Calculated properties

BSe in #194
functional: RPA@r2SCAN
energy relative to the R3m structure: 1267 meV/atom

wurtzite SnC in #186
functional: TM
remark: doubtful: it includes the strain energy of another functional's geometry
energy relative to the R3m structure: -3.01 meV/atom

HgS in P42/mnm
functional: DFT-LDA
remark: doubtful: it includes the strain energy of another functional's geometry
energy relative to the R3m structure: 34.05 meV/atom

ZnRhSr2 in #11
functional: TM
remark: doubtful: it includes the strain energy of another functional's geometry
energy relative to the R3m structure: 40.76 meV/atom

AgBiTe2 in R-3m, started as R-3m
functional: HSE
remark: doubtful: it includes the strain energy of another functional's geometry
energy relative to the R3m structure: -118.2 meV/atom

2H-NbS2
functional: r2SCAN+rVV10
remark: doubtful: it includes the strain energy of another functional's geometry
energy relative to the R3m structure: -2.88 meV/atom

InCaI3 in #63
functional: rVV10
energy relative to the R3m structure: -109.6 meV/atom

InN in #194
functional: r2SCAN50
remark: doubtful: it includes the strain energy of another functional's geometry
energy relative to the R3m structure: 405.8 meV/atom

4H-SiC in #186, P63mc starting geometry (form 2)
functional: r²SCAN
energy relative to the R3m structure: -0.11 meV/atom

Bi2SrS4 in #63
functional: SG4
remark: doubtful: it includes the strain energy of another functional's geometry
energy relative to the R3m structure: -212.0 meV/atom

GeC in #187
functional: MS2
remark: doubtful: it includes the strain energy of another functional's geometry
energy relative to the R3m structure: 1181 meV/atom

ZrI2 in R-3
functional: PET-MAD-S 1.6 (machine-learned potential)
remark: doubtful: it includes the strain energy of another functional's geometry
energy relative to the R3m structure: 37.49 meV/atom